Calculated properties

## Al6 As5 Sb1 in C222, no. 21, neutral vacant arsenic site (site 2 of 3), 24-atom supercell, referenced to the pure elements
vdW-DF-cx results
remark: doubtful: it includes the strain energy of another functional's geometry
formation energy: 3.57 eV

## Ge6 Nb1 Ti2, slab model of the (001) surface, approximately 14 Å in thickness, {0001}-oriented with respect to the parent hexagonal axes
optB88-vdW results
density of states within about 0.2 eV of the Fermi level: 0.713 states/eV per atom